{"compound": "reaction Ru(acac)2(CO)2(g) + chd(g) → Ru(s) + cyclo[CH2CH2CH2CH2CHCH](g) + 3 C2H4(g) + 6 CO(g)", "system": "acac: acetylacetonate, chd: 1,3-cyclohexadiene", "method": "RPBE//rev-vdW-DF2", "remark": "this method missed its lab check, putting depositions too far uphill", "electronic reaction energy [eV]": 5.89, "reaction free energy with each gas at 1 bar (200 °C) [eV]": -0.69, "reaction free energy with each gas at 1 bar (300 °C) [eV]": -1.93, "reaction free energy with each gas at 1 bar (400 °C) [eV]": -3.15}
{"compound": "reaction Rh(acac)(cod)(g) + 3/2 CH3CH(CH3)OH(g) → Rh(s) + 3/2 CH3C(CH3)O(g) + CH2CO(g) + 5 C2H4(g) + CO(g)", "system": "acac: acetylacetonate, cod: 1,5-cyclooctadiene", "method": "r²SCAN+rVV10//rev-vdW-DF2", "remark": "this method missed its lab check, putting depositions too far uphill", "electronic reaction energy [eV]": 6.57, "reaction free energy with each gas at 1 bar (200 °C) [eV]": 0.82, "reaction free energy with each gas at 1 bar (300 °C) [eV]": -0.24, "reaction free energy with each gas at 1 bar (400 °C) [eV]": -1.29}
{"compound": "Mo(CH₂CHCHCH₂)₃(g) + 6 N₂H₄(g) → Mo(s) + 12 HCN(g) + 15 H₂(g)", "method": "RPBE//rev-vdW-DF2", "remark": "this method missed its lab check, putting depositions too far uphill", "electronic reaction energy [eV]": 10.45, "reaction free energy with each gas at 1 bar (200 °C) [eV]": -6.98, "reaction free energy with each gas at 1 bar (300 °C) [eV]": -9.79, "reaction free energy with each gas at 1 bar (400 °C) [eV]": -12.63}
{"compound": "deposition of MoSi₂(s) from Mo(PF₃)₆(g) and 2/3 Si₃H₈(g), releasing 6 PF₃(g) and 8/3 H₂(g)", "method": "RPBE//rev-vdW-DF2", "remark": "this method missed its lab check, putting depositions too far uphill", "electronic reaction energy [eV]": 0.31, "reaction free energy with each gas at 1 bar (200 °C) [eV]": -5.00, "reaction free energy with each gas at 1 bar (300 °C) [eV]": -6.00, "reaction free energy with each gas at 1 bar (400 °C) [eV]": -6.98}
{"compound": "reaction Ni(iPr-dad)2(g) + 2 SiH4(g) → NiSi2(s) + 8/3 CH3C(CH2)NH2(g) + 4/3 CH2CNH(g) + 8/3 C2H4(g) + 10/3 H2(g)", "system": "iPr-dad: 1,4-diisopropyl-1,4-diazabutadiene", "method": "r²SCAN+rVV10//rev-vdW-DF2", "remark": "this method missed its lab check, putting depositions too far uphill", "electronic reaction energy [eV]": 3.74, "reaction free energy with each gas at 1 bar (200 °C) [eV]": -2.15, "reaction free energy with each gas at 1 bar (300 °C) [eV]": -3.29, "reaction free energy with each gas at 1 bar (400 °C) [eV]": -4.42}
{"compound": "the reaction TaBr5(g) + 9 SiH2I2(g) → TaSi2(s) + 9/2 SiI4(g) + 5/2 SiBr2(g) + 9 H2(g)", "method": "RPBE//rev-vdW-DF2", "remark": "this method missed its lab check, putting depositions too far uphill", "electronic reaction energy [eV]": 2.61, "reaction free energy with each gas at 1 bar (200 °C) [eV]": -0.46, "reaction free energy with each gas at 1 bar (300 °C) [eV]": -1.02, "reaction free energy with each gas at 1 bar (400 °C) [eV]": -1.59}
{"compound": "reaction Ir(EtCp)(cod)(g) + 81/2 N2O(g) → Ir(s) + 15 CO2(g) + 81/2 N2(g) + 21/2 H2O(g)", "system": "cod: 1,5-cyclooctadiene", "method": "optB88-vdW//rev-vdW-DF2", "remark": "this method missed its lab check, putting depositions too far uphill", "electronic reaction energy [eV]": -98.56, "reaction free energy with each gas at 1 bar (200 °C) [eV]": -118.27, "reaction free energy with each gas at 1 bar (300 °C) [eV]": -121.99, "reaction free energy with each gas at 1 bar (400 °C) [eV]": -125.78}